{"formula": "AlAs₁₋ₓSbₓ (x = 0.9375)/InAs interface, strained to GaSb (001)", "xc": "HSE06 + SOC", "conduction band offset (InAs relative to AlAs₀.₀₆₂₅Sb₀.₉₃₇₅) [eV]": -1.403, "valence band offset (AlAs₀.₀₆₂₅Sb₀.₉₃₇₅ relative to InAs) [eV]": 0.164, "computed band gap Eg of AlAs₀.₀₆₂₅Sb₀.₉₃₇₅ [eV]": 1.502, "computed band gap Eg of InAs [eV]": 0.263}